* orthorhombic Sc$_{5}$As$_{2}$Se$_{2}$ (Cmce, No. 64), Y$_\text{Sc}$ defect (next to 4 As and 2 Se), substitution level 1/20: rev-vdW-DF2 (remark: doubtful: it includes the strain energy of another functional's geometry) substitution energy 0.48 eV
* tetragonal CaAu$_{2}$GaAl (P4/nmm, No. 129): HSE06 calculated band gap 0.00 eV
* monoclinic AlSeI (C2/m, No. 12), Te$_\text{I}$ defect, substitution level 1/12: HISS (remark: doubtful) calculated largest gap near E$_{F}$ 1.785 eV
* monoclinic SnTi$_{3}$O$_{7}$ (P2$_{1}$/m, No. 11), Ag$_\text{Sn}$ defect, substitution level 1/4: r2SCAN+rVV10 largest single-site spin moment (m$_{max}$) 0.132 Bohr magnetons
* Ti$_{4}$GaC$_{3}$ MAX phase: vdW-DF-cx density of states within about 0.4 eV of the Fermi energy 0.264 states/eV per atom
* tetragonal Pt$_{2}$Pd$_{9}$Ag (P4/mmm, No. 123), V$_\text{Pt}^{×}$ defect, vs. pure elements, 24 atoms/cell: r2SCAN-L (remark: doubtful: it includes the strain energy of another functional's geometry) formation energy 1.05 eV
* monoclinic Sc$_{5}$AsTe$_{5}$ (C2/m, No. 12), (100) slab, 18.1 Å slab: r²SCAN electron work function 3.91 eV
* Cd3Se2Te (Fdd2), (010) surface, 13.2 Å film: GGA-PBEsol γ$_{surf}$ 0.29 J/m²
* RbK2Cl3 (No. 71): TPSS (remark: doubtful: it includes the strain energy of another functional's geometry) ΔE$_{f}$ -1.99 eV per atom
* tetragonal Hf$_{4}$FeSi (P4/mcc, No. 124), (101) slab, 4.1 Å slab: GGA-PBEsol density of states within about 0.2 eV of the Fermi energy 1.136 states/eV per atom
* Pd3Au4Bi (I4/mmm), neutral Bi vacancy, 32-atom cell: HSE06 density of states within about 0.4 eV of the Fermi energy 0.337 states/eV per atom
* monoclinic Sr$_{2}$Ru$_{3}$O$_{8}$ (C2/m, No. 12), (110) slab, 5.4 Å slab: AM05 (remark: doubtful: it includes the strain energy of another functional's geometry) γ$_{surf}$ 0.81 J/m²